Calculated properties

P-43m Cu3TaSe4(110) on Pnma YFeO3(001) | r2SCAN+rVV10 with HSE06 band edges | hole barrier from the film into the substrate: 1.12 eV | electron barrier from the substrate into the film: -0.12 eV
film of tetragonal MgGeP<sub>2</sub>(110) on tetragonal ZnSiAs<sub>2</sub>(110) | r2SCAN+rVV10 with dielectric-dependent hybrid r2SCAN band edges (remark: not checked against measurements) | hole barrier from the film into the substrate: -0.72 eV | electron barrier from the substrate into the film: -0.22 eV
film of cubic SiC<sub>2</sub>N<sub>4</sub>(100) on rhombohedral TlErS<sub>2</sub>(0001) | r2SCAN+rVV10 with HSE06 band edges (remark: 4f levels left out) | hole barrier from the film into the substrate: -2.49 eV | electron barrier from the substrate into the film: 1.26 eV
R-3 CaSnF6(01-12) on P-62m CaP(10-10) | r2SCAN+rVV10 with HSE06 band edges | hole barrier from the film into the substrate: -7.26 eV | electron barrier from the substrate into the film: -0.32 eV
film of cubic YNiSb(110) on SiC(110) [F-43m] | r2SCAN+rVV10 with HSE06 band edges | hole barrier from the film into the substrate: 1.46 eV | electron barrier from the substrate into the film: -0.36 eV
film of SiO<sub>2</sub>(110) [I-42d] on rhombohedral CaCN<sub>2</sub>(01-12) | r2SCAN+rVV10 with HSE06 band edges | hole barrier from the film into the substrate: -2.94 eV | electron barrier from the substrate into the film: 0.04 eV
P4/mbm RbAlF4(100) on C2/c NdNbO4(110) | r2SCAN+rVV10 with HSE06 band edges (remark: 4f levels left out) | hole barrier from the film into the substrate: -3.88 eV | electron barrier from the substrate into the film: 0.60 eV
film of rhombohedral Ba<sub>3</sub>Nb<sub>2</sub>O<sub>8</sub>(01-15) on trigonal SrMg<sub>2</sub>Bi<sub>2</sub>(10-11) | r2SCAN+rVV10 with HSE06 band edges | hole barrier from the film into the substrate: -4.71 eV | electron barrier from the substrate into the film: 0.91 eV
R-3m SmSI(0001) on P-4m2 Si3Ge(110) [diamond structure (100)] | r2SCAN+rVV10 with HSE06 band edges (remark: 4f levels left out) | hole barrier from the film into the substrate: -2.16 eV | electron barrier from the substrate into the film: 0.19 eV
film of tetragonal MgGeP<sub>2</sub>(110) on tetragonal AgGaS<sub>2</sub>(110) | r2SCAN+rVV10 with dielectric-dependent hybrid r2SCAN band edges (remark: not checked against measurements) | hole barrier from the film into the substrate: 0.52 eV | electron barrier from the substrate into the film: 0.13 eV
P63/mmc WS2(0001) on F-43m AlP(110) | r2SCAN+rVV10 with HSE06 band edges | hole barrier from the film into the substrate: 0.89 eV | electron barrier from the substrate into the film: 0.13 eV
I-42d CuInSe2(110) on I-42d CdSnP2(110) | DFT-HSE06 (remark: not checked against measurements) | hole barrier from the film into the substrate: 0.16 eV | electron barrier from the substrate into the film: -0.31 eV
film of orthorhombic PdSe<sub>2</sub>(001) on tetragonal BaO<sub>2</sub>(001) | r2SCAN+rVV10 with HSE06 band edges | hole barrier from the film into the substrate: 0.95 eV
F-43m AlP(110) on Fd-3m Si(110) | r2SCAN+rVV10 | hole barrier from the film into the substrate: -1.09 eV [measured: the interface of AlP with Si: valence band offset 1.35 eV (Si's edge is the higher)]
film of monoclinic La<sub>2</sub>SiO<sub>5</sub>(10-1) on HfO<sub>2</sub>(110) [Pca2<sub>1</sub>] | r2SCAN+rVV10 with HSE06 band edges | hole barrier from the film into the substrate: 0.26 eV | electron barrier from the substrate into the film: 0.46 eV
film of tetragonal CuGaSe<sub>2</sub>(110) on tetragonal ZnSiAs<sub>2</sub>(110) | r2SCAN+rVV10 with dielectric-dependent hybrid r2SCAN band edges (remark: not checked against measurements) | hole barrier from the film into the substrate: -0.13 eV | electron barrier from the substrate into the film: -0.58 eV